Formula & Space group & Method & Remark & Result & observed \\
\hline
defect chalcopyrite CdGa2S4 & I-4 & DFT (r2SCAN) & - & volumetric mass density 3.95 g/cm^3; E_compound − E_competing phases -30 meV atom⁻¹; cohesive energy (E_coh) 3.50 eV per atom & density = 4.03 g/cm³ (defect chalcopyrite) \\
DyIr3B2 & #191 & DFT (r2SCAN) & - & volumetric mass density 15.81 g/cm^3; E_compound − E_competing phases 5 meV atom⁻¹; electronic DOS g(EF) 0.28 per eV per atom & - \\
ZrTi3H4 & Cmmm & DFT (r2SCAN) & the magnetic order is undecided & site magnetic moment (max.) 0.20 Bohr magnetons; magnetization 0.01 T; absolute spin polarisation at the Fermi level 5 %; E(lowest non-FM order) − E(FM) 1 meV per magnetic atom & - \\
CuScS2 & Pnma & r2SCAN, of the electrons alone, at long wavelengths & - & Δn 0.221; optical refractive index 2.996 & - \\
AgH3F4 & #148 & r2SCAN+D4 & - & smallest separation ΔE_min to the next band for near-edge hole states 0.03 eV; hole effective mass in the lightest direction 5.76 m₀; separation ΔE between the top valence band and the next lower band at the hole band edge 0.15 eV & - \\
L12 TiIr3 & - & DFT (r2SCAN) & - & formation energy from the elements -0.8 eV per atom & - \\
Ni3Be2Zn & #123 & DFT (r2SCAN) & - & volumetric mass density 7.45 g/cm^3; E_compound − E_competing phases 3 meV atom⁻¹; cohesive energy (E_coh) 4.23 eV per atom; electronic DOS g(EF) 0.25 per eV per atom & - \\
YPd & #63 & DFT (r2SCAN) & - & e-ph-limited resistivity at room temperature, minimised over current direction 10.90 μΩ cm & - \\
lithium zinc iodide & #31 & r2SCAN+rVV10 & - & εs 5 & - \\
RbAuP & #12 & r2SCAN, of the electrons alone, at long wavelengths & - & Δn 0.857; optical refractive index 2.821 & - \\
zinc thioaluminate & #227 & DFT (r2SCAN) & - & formation energy from the elements -1.2 eV per atom & - \\
AgZnF3 & #167 & hybrid DFT (HSE06) & - & theoretical band gap 3.7 eV & - \\